DFT results

C$_{2}$H$_{8}$N$_{6}$NiS$_{2}$ (space group P2$_{1}$/c) (under an applied pressure of 1 GPa) was studied in HSE06, where its calculated smallest direct gap equals 3.305 eV.